Calculated properties

* tetragonal Si3C (P-4m2): r2SCAN bulk modulus B0 131 GPa
* triclinic NbVO2Cl4 (P1): r2SCAN bulk modulus B0 16 GPa
* monoclinic Cs6Cu2Si2Te7Se (Cm): r2SCAN bulk modulus B0 14 GPa
* SnGeTe2 (Pmc21): r2SCAN+rVV10 bulk modulus B0 25 GPa